Q: What does r2SCAN meta-GGA give for La₃Pd₂Au₉ (Immm)?
A: The real permittivity ε′ at 633 nm is -1.3 and the imaginary part of the dielectric constant at a wavelength of 633 nm is 14.